Calculated properties

formula	symmetry	method	result
thortveitite-type Ni2As2O7	-	HSE06 hybrid DFT	calculated band gap 4.65 eV
ordered RbYSe1.5S0.5	P3m1	r2SCAN+rVV10	formation energy -2.07 eV/atom
BaLa2BeO5	P21/c	r2SCAN+SOC	valence spin splitting 0.00 meV; valence spin splitting coefficient α 0.00 eV Å; conduction spin splitting 0.00 meV; conduction spin splitting coefficient α 0.00 eV Å
V3B2	P4/mbm	r2SCAN meta-GGA	reflectance (450 nm) 51 %; reflectance (550 nm) 52 %; reflectance (633 nm) 55 %; reflectance (650 nm) 55 %
Ag2HgSiTe4	I-42m	r2SCAN+rVV10 shifted to the HSE06 gap	calculated onset above band gap 0.04 eV; onset of direct absorption at 10 per μm 1.67 eV; direct absorption at 589 nm 21 per μm; efficiency of an ideal solar cell 0.5 μm thick by direct absorption 21.4 %
Ag3Ni2RhO6	C2/m	r2SCAN+U	magnetic moment 0.17 μB/atom
BaPdSb	P-6m2	r2SCAN+rVV10	bulk modulus 58 GPa
K2AlF6	P-3m1	r2SCAN meta-GGA	magnetisation 0.094 T; spin polarisation at Fermi level -100 %